formula & space group & system & functional & remark & result & experiment \\
\hline
monoclinic Sn4S5SeTe2 & Pm & S-site As (As_S) (site 5 of 5), 1 in 10 & rVV10 & - & electronic DOS in a window of about ±0.4 eV centered on the Fermi energy 0.325 states/eV per atom & - \\
SnGe7 & R3 & In substituting for Ge (site 1 of 3), 1 in 28 & DFT (PBEsol) & - & electronic DOS in a window of about ±0.4 eV centered on the Fermi energy 0.261 states/eV per atom & - \\
Y4Os2Ni2SiGe7 & Cm & - & DFT (PBEsol) & - & electronic DOS in a window of about ±0.4 eV centered on the Fermi energy 0.499 states/eV per atom; mixing energy relative to Y2OsNiGe4 and Y2OsNiSi4 in the Amm2 structure -10.43 meV/atom & - \\
trigonal ZrSnS3Te & P3m1 & neutral interstitial Li atom (Li_i), 24-atom cell & rVV10 & - & electronic DOS in a window of about ±0.4 eV centered on the Fermi energy 0.290 states/eV per atom & - \\
tetragonal Ti2Au3 & I4/mmm & - & DFT (r2SCAN) & - & electronic DOS in a window of about ±0.4 eV centered on the Fermi energy 0.725 states/eV per atom; spin polarization ratio near the Fermi energy 27.31 %; largest single-site spin moment (m_max) 0.684 μB & - \\
rhombohedral RhCo3 & R-3m & Co-site Ni (Ni_Co) (site 4 of 4), 4.17% Ni & DFT (r2SCAN) & - & electronic DOS in a window of about ±0.4 eV centered on the Fermi energy 0.889 states/eV per atom; spin polarization ratio near the Fermi energy -59.97 %; total magnetic moment per cell 49.74 μB; largest single-site spin moment (m_max) 2.125 μB & - \\
tetragonal ScRhCu2 & P4/mmm & - & DFT (r2SCAN) & - & electronic DOS in a window of about ±0.4 eV centered on the Fermi energy 0.205 states/eV per atom & - \\
orthorhombic TaPt2 & Immm & neutral interstitial H atom (H_i), 27-atom cell & DFT (r2SCAN) & - & electronic DOS in a window of about ±0.4 eV centered on the Fermi energy 0.468 states/eV per atom & - \\
tetragonal Sr2PdNi3As4 & P-4m2 & neutral Ni vacancy (V_Ni) (4-fold site), 30-atom cell & hybrid DFT (HSE06) & - & electronic DOS in a window of about ±0.4 eV centered on the Fermi energy 0.418 states/eV per atom & - \\
L21 FeCo2Ge & - & Ge-site In (In_Ge), 1 in 8 & vdW-DF-cx & - & electronic DOS in a window of about ±0.4 eV centered on the Fermi energy 1.109 states/eV per atom; spin polarization ratio near the Fermi energy -65.18 %; total magnetic moment per cell 43.82 μB; largest single-site spin moment (m_max) 2.814 μB & - \\
AgSbTe2 & P-3m1 & neutral Ag-on-Sb antisite (site 2 of 2), 36-atom cell & DFT (LDA) & - & electronic DOS in a window of about ±0.4 eV centered on the Fermi energy 0.445 states/eV per atom & - \\
hexagonal Ru2CoCu & P-6m2 & neutral Co-on-Cu antisite (Co_Cu), 36-atom cell & DFT (r2SCAN) & - & electronic DOS in a window of about ±0.4 eV centered on the Fermi energy 0.999 states/eV per atom; spin polarization ratio near the Fermi energy 11.49 %; largest single-site spin moment (m_max) 1.889 μB & - \\
orthorhombic Sr2ZnSb2 & Ibam & Sb-site Ge (Ge_Sb), 1 in 12 & DFT (PBEsol) & doubtful: it relaxed to a cell whose proportions differ from the given one's by over 8% & electronic DOS in a window of about ±0.4 eV centered on the Fermi energy 0.251 states/eV per atom & - \\
trigonal Nb2WAlC2 & P3m1 & W-site Cr (Cr_W) (3-fold site), 1 in 8 & hybrid DFT (HSE06) & doubtful: the cells may differ in a second way, such as a distortion that only some of them made, so their differences needn't come from the stated change & electronic DOS in a window of about ±0.4 eV centered on the Fermi energy 0.316 states/eV per atom & - \\
Au4Ag4Sn & I4/mmm & neutral Au vacancy, 27-atom cell & DFT (LDA) & - & electronic DOS in a window of about ±0.4 eV centered on the Fermi energy 0.291 states/eV per atom & - \\
orthorhombic UPd2Si2 & Fmmm & - & DFT (r2SCAN) & - & electronic DOS in a window of about ±0.4 eV centered on the Fermi energy 0.890 states/eV per atom; largest single-site spin moment (m_max) 2.330 μB & UPd2Si2 (ThCr2Si2 type, I4/mmm): ordered moment 2 μB (for U) \\